Computed values

## Au6Ba2PdSi [R-3m], (10-10) slab, 7.6 Å film
GGA-PBEsol results
DOS near EF (about ±0.2 eV): 0.331 states/eV per atom

## Ni3Pt4W2 [C2/m], (100) slab, 8.1 Å film
WC results
DOS near EF (about ±0.2 eV): 0.821 states/eV per atom

## Hf5InRu4 [P4/mmm], (110) slab, 6.7 Å film
r²SCAN results
DOS near EF (about ±0.2 eV): 0.799 states/eV per atom

## CrNSiTi [R3m]
r²SCAN results
DOS near EF (about ±0.2 eV): 0.547 states/eV per atom
mean Fermi velocity ⟨vF⟩: 3.440 10⁵ m/s
electron spin polarization in an energy window around EF: -6.59 %
maximum atom-resolved spin moment: 2.042 μB

## AuRh4Ti3 [R-3m]
v2-sregTM results
DOS near EF (about ±0.2 eV): 0.726 states/eV per atom

## Ga4LaTi2 [I4/mmm], (100) slab, 13.7 Å film
mBEEF results
DOS near EF (about ±0.2 eV): 0.966 states/eV per atom

## As2BaO8V [C2/m], (100) slab, 12.3 Å film
r²SCAN results
DOS near EF (about ±0.2 eV): 0.144 states/eV per atom
electron spin polarization in an energy window around EF: -99.13 %
maximum atom-resolved spin moment: 0.171 μB

## UPS [P4/nmm], (100) surface, 5.6 Å film
GGA-PBEsol results
DOS near EF (about ±0.2 eV): 1.887 states/eV per atom
electron spin polarization in an energy window around EF: 82.45 %
maximum atom-resolved spin moment: 1.767 μB

## AsMnNb [P-62m], (10-10) slab, 11.1 Å film
HSE12s results
remark: not the ground state
DOS near EF (about ±0.2 eV): 0.387 states/eV per atom
electron spin polarization in an energy window around EF: 14.30 %
maximum atom-resolved spin moment: 4.178 μB

## AlCTaZr [P63mc], (10-10) slab, 8.2 Å film
r²SCAN results
DOS near EF (about ±0.2 eV): 0.556 states/eV per atom

## Sc3Zr [P4/mmm]
r²SCAN results
DOS near EF (about ±0.2 eV): 1.477 states/eV per atom
mean Fermi velocity ⟨vF⟩: 2.301 10⁵ m/s

## GaPtSi [P4/nmm], (101) slab, 10.1 Å film
MVS results
remark: doubtful
DOS near EF (about ±0.2 eV): 0.457 states/eV per atom